Calculated properties

| crystal | space group | system | method | remark | specific surface energy [J/m²] |
|---|---|---|---|---|---|
| V5S4 | I4/m, tetragonal | (101) surface, thickness t = 11.8 Å | HSE06 | doubtful: it includes the strain energy of another functional's geometry | 1.62 |
| Sr2ZnPBi | P21/m, monoclinic | (010) surface, thickness t = 4.5 Å | N12 | - | 0.61 |